amorphous 5:1:3 indium-gallium-zinc oxide, O atom (neighbours Ga at 1.92 Å (which has 4 O), Zn at 2.04 Å (4 O), Zn at 2.16 Å (5 O), In at 2.25 Å (5 O); 2.76 Å from the defect) at an O vacancy holding one H (charge +1; as H on metal; the missing O was bonded to 2 In and 2 Zn; nearest metals Zn at 1.8 Å, In at 2.2 Å, In at 2.2 Å, Zn at 2.9 Å and Zn at 3.5 Å) by HSE06 ΔSCF on r2SCAN geometries (remark: not checked against measurements; a learned potential made the glass; without the cell's charged background, about 0.2 eV higher per unit of positive charge) → O 1s core-level binding energy shift relative to the O average in the defect-free film 0.53 eV
hexagonal La2O3 (No. 164), complex of substitutional strontium on the lanthanum site and hydrogen at an interstitial site, charge 0, atom: O with 1 H at 0.98 Å, 5 La at 2.72 to 2.95 Å and 1 Sr at 2.97 Å, 1.0 Å from the defect by r2SCAN ΔSCF (remark: such values missed their lab check) → O 1s binding energy shift with respect to the corresponding site in the pristine bulk 2.83 eV, O 1s BE shift referenced to the mean over O sites in the pristine host 2.57 eV, initial-state O 1s binding-energy shift with respect to the corresponding site in the pristine crystal 1.78 eV, screening contribution to the O 1s binding-energy shift with respect to the corresponding site in the pristine crystal 1.05 eV
Al2O3-on-germanium system with (001) substrate orientation, O atom (bonded to 2 Al at 1.80 to 1.96 Å and 1 Ge at 1.89 Å; 2.1 Å from the defect's centre; 1.8 Å into the amorphous Al2O3 from the interface) at a Ge dangling bond (backed by three Ge) with added F (charge 0; 0.4 Å into the amorphous Al2O3 from the interface) in a stack by HSE06 ΔSCF (remark: atoms' shifts narrowly missed their lab check; one small model of the interface; the defect has rebonded away from its first site) → O 1s BE shift (reference: mean peak position inside the amorphous Al2O3, defect absent) -0.44 eV
amorphous 1:2:1 indium-gallium-zinc oxide, O atom (neighbours Ga at 1.85 Å (which has 4 O), Ga at 1.86 Å (5 O), Zn at 2.08 Å (4 O); 3.37 Å from the defect) at an O vacancy with one H 3.9 Å away (charge -1; as H on metal; the missing O was bonded to 1 In and 2 Ga; the metals nearest to the vacant site are In at 1.4 Å, Ga at 1.7 Å, Zn at 2.2 Å, Ga at 2.8 Å and Zn at 3.6 Å) by r2SCAN ΔSCF (remark: not checked against measurements; a learned potential made the glass; metals trap two of the electrons, and in HSE06 such forms are almost never as stable as charge +1; without the cell's charged background, about 0.2 eV higher per unit of positive charge) → O 1s core-level binding energy shift relative to the O average in the defect-free film -0.09 eV
HfO2/SiO2/Si(001), O atom (bonded to 2 Si at 1.60 to 1.75 Å with an angle of 160°; 3.3 Å from the defect's centre; 0.1 Å into the Si from the Si/SiO2 interface at the channel's upper face) at interstitial H (charge -1; 0.9 Å into the Si from the Si/SiO2 interface at the channel's upper face) in a stack by PBEsol ΔSCF on HSE06 geometries (remark: atoms' shifts narrowly missed their lab check; one small model of the interface) → defect-induced shift in the O 1s binding energy of the same atom -1.26 eV, ΔE_B^initial(O 1s) vs. the same atom without the defect -1.02 eV, final-state relaxation contribution to the O 1s BE shift vs. the same atom with no defect -0.24 eV
amorphous 3:2:1 indium-gallium-zinc oxide, O atom (neighbours Ga at 1.83 Å (which has 4 O), In at 2.10 Å (6 O), In at 2.13 Å (6 O); 2.52 Å from the defect) at interstitial H (charge -1; as H on metal; nearest metals Ga at 1.7 Å, Zn at 1.7 Å, Ga at 2.4 Å, In at 2.9 Å and In at 2.9 Å) by HSE06 ΔSCF on r2SCAN geometries (remark: not checked against measurements; a learned potential made the glass; usually not the lowest form at this charge; without the cell's charged background, about 0.2 eV higher per unit of positive charge) → O 1s core-level binding energy shift relative to the O average in the defect-free film -0.13 eV
a-GaZnO (Ga:Zn = 1:2), O atom (neighbours Ga at 1.86 Å (which has 4 O), Ga at 1.91 Å (5 O), Zn at 1.94 Å (4 O)), defect-free, melt-quenched sample 6 by r2SCAN ΔSCF (remark: not checked against measurements; a learned potential made the glass) → O 1s core-level binding energy shift relative to the O average in the defect-free film 0.08 eV
α-cristobalite SiO2 (101) with silanol number α_OH = 4.9 nm⁻² (single silanols), O atom (in C5CrO5; bonded to C; accepting an H bond from O; one of 4 alike) of the adsorbed product of the step Cr(CO)6 → Cr(CO)5* + CO, 0.61 nm⁻² coverage by HSE06 ΔSCF on r2SCAN+rVV10 geometries (remark: not checked against measurements; the product may have lower forms) → O 1s binding energy shift relative to O bonded to C in gas-phase Cr(CO)6 -1.09 eV
SiO2-on-silicon system with (111) substrate orientation, O atom (bonded to 2 Si at 1.63 to 1.64 Å with an angle of 150°; 0.0 Å from the defect's centre; 4.2 Å into the amorphous SiO2 from the interface) at an O dangling bond (backed by one Si) (charge +1; 4.2 Å into the amorphous SiO2 from the interface) in a stack by r2SCAN ΔSCF on HSE06 geometries (remark: atoms' shifts narrowly missed their lab check; one small model of the interface; atoms move off their sites; the defect has rebonded away from its first site; not converged with the cell's size) → O 1s BE shift (reference: mean peak position inside the amorphous SiO2, defect absent) 0.12 eV
a-InGaO (In:Ga = 1:5), O atom (neighbours Ga at 1.84 Å (which has 4 O), Ga at 1.86 Å (5 O), Ga at 1.93 Å (4 O); 2.46 Å from the defect) at an O vacancy with two H 3.9 and 4.1 Å away (charge 0; as two H on metals; the missing O was bonded to 3 Ga; the metals nearest to the vacant site are Ga at 2.1 Å, Ga at 2.1 Å, Ga at 2.8 Å, Ga at 2.9 Å and Ga at 2.9 Å) by r2SCAN ΔSCF (remark: not checked against measurements; a learned potential made the glass; includes a lasting rearrangement of the glass) → O 1s core-level binding energy shift relative to the O average in the defect-free film -0.29 eV
clean (11-20) surface of the 4H polytype of SiC, O atom (in C2H3O2; bonded to C, and to Si of the surface; one of 2 alike) of reacted acetic acid (split into C2H3O2 (on C and Si) and H (on C)), 0.93 nm⁻² coverage by PBEsol ΔSCF on r2SCAN+rVV10 geometries (remark: not checked against measurements; other products may be lower) → O 1s binding energy shift relative to O bonded to C in gas-phase AcOH -1.55 eV
a-InGaO (In:Ga = 3:1), O atom (neighbours In at 2.07 Å (which has 5 O), In at 2.08 Å (5 O), In at 2.11 Å (5 O); 2.34 Å from the defect) at interstitial H (charge -1; as H on metal; nearest metals In at 1.8 Å, In at 2.1 Å, In at 2.3 Å, In at 2.8 Å and In at 3.5 Å) by r2SCAN ΔSCF (remark: not checked against measurements; a learned potential made the glass; usually not the lowest form at this charge; without the cell's charged background, about 0.2 eV higher per unit of positive charge) → O 1s core-level binding energy shift relative to the O average in the defect-free film -0.16 eV
amorphous 1:3:2 indium-gallium-zinc oxide, O atom (neighbours Ga at 1.80 Å (which has 4 O), Zn at 1.94 Å (4 O), Zn at 1.98 Å (4 O)), defect-free, melt-quenched sample 8 by HSE06 ΔSCF on r2SCAN geometries (remark: not checked against measurements; a learned potential made the glass) → O 1s core-level binding energy shift relative to the O average in the defect-free film -0.29 eV
a-InZnO (In:Zn = 1:5), O atom (neighbours Zn at 1.84 Å (which has 4 O), Zn at 1.98 Å (4 O), Zn at 2.05 Å (5 O), In at 2.16 Å (6 O)), defect-free, melt-quenched sample 3 by r2SCAN ΔSCF (remark: not checked against measurements; a learned potential made the glass) → O 1s core-level binding energy shift relative to the O average in the defect-free film -0.60 eV
alpha-Al2O3 (No. 167), complex of substitutional carbon on the oxygen site and substitutional zinc on the aluminum site, charge +1, atom: O with 1 C at 1.57 Å, 2 Al at 1.84 to 1.94 Å and 1 Zn at 2.23 Å, 1.6 Å from the defect by PBEsol ΔSCF on r2SCAN geometries (remark: such values missed their lab check) → O 1s BE shift vs. pristine crystal 1.35 eV
anatase TiO2(001) hydroxylated to 4.7 terminal OH groups/nm², O atom (in F2HOTi; bonded to H and Ti, and to Ti of the surface; donating an H bond to O) of the adsorbed product of the step O-TiF3* + H2O → O-TiF2(OH)* + HF (earlier: TiF4 binds at O-H and loses F as HF), 0.78 nm⁻² coverage by PBEsol ΔSCF on r2SCAN+rVV10 geometries (remark: not checked against measurements; the real surface's full reconstruction is left out; the product may have lower forms) → ΔBE(O 1s) vs. gas-phase H2O (reference O bonded to 2 H) -3.20 eV
Al2O3/GaN(0001) interface, O atom (bonded to 2 Al at 1.94 to 1.96 Å and 2 Ga at 2.01 to 2.07 Å; 4.4 Å from the defect's centre; 0.8 Å into the amorphous Al2O3 from the interface at the Ga face (0001) of GaN) at an N vacancy with added 2 F (charge +1; 1.1 Å into the GaN from the interface at the Ga face (0001) of GaN) in a stack by HSE06 ΔSCF (remark: atoms' shifts narrowly missed their lab check; one small model of the interface; the glass has partly ordered; includes a wider rearrangement of the stack) → O 1s BE shift (reference: mean peak position inside the amorphous Al2O3, defect absent) -0.48 eV
InGaZnO4 (amorphous, quench rate = 3 K/ps), O atom (of a hydroxyl; neighbours Ga at 1.84 Å (which has 4 O), Zn at 2.02 Å (5 O); H at 0.983 Å; 0.98 Å from the defect) at interstitial H (charge +1; as a hydroxyl; nearest metals Ga at 2.4 Å, Zn at 2.5 Å, In at 2.9 Å, Zn at 3.0 Å and Ga at 3.3 Å) by LAK ΔSCF on r2SCAN geometries (remark: a learned potential made the glass; without the cell's charged background, about 0.2 eV higher per unit of positive charge) → O 1s core-level binding energy shift relative to the O average in the defect-free film 1.92 eV
amorphous SiO2/monolayer MoS2 stack, O atom (bonded to 2 Si at 1.62 Å with an angle of 129°; 5.3 Å from the defect's centre; 6.3 Å into the amorphous SiO2 from the interface) at an O vacancy (charge 0; 2.7 Å into the amorphous SiO2 from the interface) in a stack by r2SCAN ΔSCF on HSE06+D3(BJ) geometries (remark: atoms' shifts narrowly missed their lab check; one small model of the interface) → O 1s BE shift (reference: mean peak position inside the amorphous SiO2, defect absent) -0.15 eV
all-amorphous Al2O3-on-SiO2 stack, O atom (bonded to 1 Si at 1.70 Å and 2 Al at 1.85 to 1.94 Å; 4.7 Å from the defect's centre; 0.8 Å into the amorphous Al2O3 from the interface) at an O vacancy (charge +2; 2.6 Å into the amorphous Al2O3 from the interface) in a stack by PBEsol ΔSCF on HSE06 geometries (remark: atoms' shifts narrowly missed their lab check; one small model of the interface) → O 1s BE shift (reference: mean peak position inside the amorphous Al2O3, defect absent) 2.23 eV, O 1s initial-state shift with respect to the average binding energy in the interior of the amorphous Al2O3 without the defect 2.19 eV, screening contribution to the O 1s binding-energy shift with respect to the average inside the a-Al2O3 without the defect 0.04 eV
amorphous 3:1:1 indium-gallium-zinc oxide, O atom (neighbours Zn at 1.95 Å (which has 4 O), In at 2.11 Å (5 O), In at 2.15 Å (5 O); 2.57 Å from the defect) at interstitial H (charge -1; as H on metal; nearest metals In at 1.8 Å, In at 2.3 Å, In at 2.7 Å, In at 3.0 Å and Ga at 3.2 Å) by LAK ΔSCF on r2SCAN geometries (remark: not checked against measurements; a learned potential made the glass; usually not the lowest form at this charge; without the cell's charged background, about 0.2 eV higher per unit of positive charge) → O 1s core-level binding energy shift relative to the O average in the defect-free film -0.67 eV
amorphous Ga-Zn oxide (Ga:Zn = 2:1), O atom (neighbours Ga at 1.85 Å (which has 4 O), Ga at 1.87 Å (3 O), Zn at 1.93 Å (4 O); 2.94 Å from the defect) at an O vacancy holding one H (charge -1; as H on metal; the missing O was bonded to 3 Ga; nearest metals Ga at 1.7 Å, Ga at 1.8 Å, Ga at 2.2 Å, Zn at 2.9 Å and Ga at 3.1 Å) by LAK ΔSCF on r2SCAN geometries (remark: not checked against measurements; a learned potential made the glass; metals trap two of the electrons; without the cell's charged background, about 0.2 eV higher per unit of positive charge) → O 1s core-level binding energy shift relative to the O average in the defect-free film -0.53 eV
OH-terminated amorphous Ta2O5 (4.7 OH nm⁻²), O atom (in C7H12HfNO; bonded to H and Hf, and to Ta of the surface) of the adsorbed product of the step O-Hf(C5H5)(NMe2)2* + H2O → O-Hf(C5H5)(NMe2)(OH)* + HNMe2 (earlier: HfCp(NMe2)3 binds at O-H and loses NMe2 as HNMe2), 0.79 nm⁻² coverage by HSE06 ΔSCF on r2SCAN+rVV10 geometries (remark: not checked against measurements; one small patch, and a learned potential made the glass; the surface is metastable, as it has a lower form; the product may have lower forms) → ΔBE(O 1s) vs. gas-phase H2O (reference O bonded to 2 H) -3.10 eV
m-HfO2, complex of substitutional indium on the hafnium site and lithium at an interstitial site, charge 0, atom: O with 2 Hf at 2.04 to 2.12 Å, 1 Li at 2.09 Å and 1 In at 2.17 Å, 2.1 Å from the defect by PBEsol ΔSCF on r2SCAN geometries (remark: such values missed their lab check) → O 1s binding energy shift with respect to the corresponding site in the pristine bulk -0.18 eV, O 1s BE shift referenced to the mean over O sites in the pristine host -0.41 eV